Computed values

compound	system	method	remark	result
monoclinic Ga2O3	defect pair of Zr on the Ga site and a vacancy on the Ga sublattice, in its lowest form at each charge	DFT (r2SCAN)	its two charges lie on unlike sites or axes; not checked against measurements	(0/2-) CTL above the VBM 1.01 eV; shift per unit pressure of the (0/-2) defect level measured from the valence band edge, E_T − E_V 15 meV/GPa; pressure coefficient of E_C − ε(0/-2) 30 meV/GPa
Si-terminated PtSi(011) (axes b < a < c) with 10.1 Si per nm² preadsorbed plus adsorbed atomic Pt	1.58 nm² cell	rev-vdW-DF2	this method missed its lab check on clean surfaces; the surface itself rearranges	formation energy referenced to solid Pt -1.08 eV; adsorption energy penalty vs. the clean surface (positive = weaker binding) -1.58 eV
the reaction Cu(hfac)(cod)* → Cu(cod)* + hfac* on Al-terminated θ-CuAl2(001) precovered with 15.9 Al per nm²	1.83 nm² cell, cod: 1,5-cyclooctadiene, hfac: hexafluoroacetylacetonate	harmonic transition-state theory on RPBE//rev-vdW-DF2	the surface itself rearranges; the saddle has no imaginary mode on a rigid slab; may be too fast, as any rise to the separated fragments isn't counted	log10(k_f/s⁻¹) at 200 °C 10.9; log10(k_f/s⁻¹) at 300 °C 11.2; log10(k_f/s⁻¹) at 400 °C 11.4
amorphous In-Ga-Zn oxide (In:Ga:Zn = 1:3:2)	O atom (bonded to 1 In and 2 Ga; 2.64 Å from the defect) at interstitial H (charge -1; as H on metal; nearest metals Zn at 1.6 Å, Ga at 1.9 Å, Ga at 2.7 Å, Zn at 2.7 Å and Zn at 3.6 Å)	DFT (r2SCAN)	not checked against measurements; a learned potential made the glass; usually not the lowest form at this charge; without the cell's charged background, about 0.2 eV higher per unit of positive charge; with the core hole its sign may differ	initial-state O 1s core-level shift (CLS) from the mean O binding energy in the defect-free film 0.34 eV; initial-state ΔBE(O 1s) vs. the same atom without the defect -0.16 eV